First-principles data

We ran PBEsol ΔSCF on r2SCAN+rVV10 geometries on a surface Ru atom (bonded to H and 9 Ru; level with the adsorbate-free surface's top heavy atom; one of 3 alike) beside the adsorbed product of the step Pt(MeCp)Me3 → C9H15Pt* + H* (Pt(MeCp)Me3 dissociates at a C-H bond of the ring's methyl) on bare Ru(0001) surface (adsorbate coverage of 0.99 per nm²) (remark: its lab check passed, but had no case like this; the product may have lower forms) and found that its Ru 3d5/2 binding energy (referenced to the Fermi level, calibrated to one measured line) is 279.67 eV and its ruthenium 3d5/2 core-electron binding energy shift (ΔCEBE) from the same level in the substrate is -0.32 eV.